Computed values

compound & symmetry & system & method & remark & surface energy [J/m2] \\
\hline
AgSn2Se3 & Immm & (010) surface, 5.7 Å film & LDA & doubtful: it includes the strain energy of another functional's geometry & 0.40 \\
TaMo$_{6}$ (0001) surface & #166 & film thickness 6.4 Å & r²SCAN & - & 3.42 \\
LiTaCoAl (110) surface & #216 & film thickness 16.6 Å & PBEsol & - & 2.38 \\
TiNb2 & Cmcm & (001) surface, 9.5 Å film & r²SCAN & - & 2.04 \\
Mg2LaAu4Zn & R-3m & (10-10) surface, 6.5 Å film & PBEsol & - & 1.09 \\
ZrTi4 & I4/m & (101) surface, 10.5 Å film & HSE06 & doubtful: it includes the strain energy of another functional's geometry & 2.08 \\
Ir$_{8}$In (100) surface & #139 & film thickness 8.2 Å & MACE-MPA-0 (machine-learned potential) & - & 2.78 \\
WTiSi$_{2}$C$_{4}$ (11-20) surface & #156 & film thickness 7.9 Å & N12 & doubtful: it includes the strain energy of another functional's geometry & 2.09 \\
NbRhAu (110) surface & #107 & film thickness 11.9 Å & r2SCAN+SOC & - & 1.62 \\
YPdZn (10-10) surface & #189 & film thickness 12.5 Å & r2SCAN+D3(BJ) & - & 1.71 \\
Ni$_{2}$Si (010) surface & #59 & film thickness 5.6 Å & MACE-MPA-0 (machine-learned potential) & - & 2.15 \\
HfZr$_{2}$ (10-10) surface & #191 & film thickness 12.9 Å & HSE06 & doubtful: it includes the strain energy of another functional's geometry & 2.17 \\
SrAuP & I41md & (100) surface, 4.3 Å film & PBEsol & - & 0.88 \\
Pt2Si3 & P63/mmc & (10-10) surface, 13.5 Å film & SG4 & doubtful: it includes the strain energy of another functional's geometry & 2.09 \\
LaPtGe$_{2}$ (001) surface & #63 & film thickness 11.0 Å & HISS & doubtful: it includes the strain energy of another functional's geometry & 1.07 \\
Hf$_{2}$Pd$_{3}$Ag (110) surface & #99 & film thickness 7.3 Å & r2SCAN+SOC & doubtful: it includes the strain energy of another functional's geometry & 1.63 \\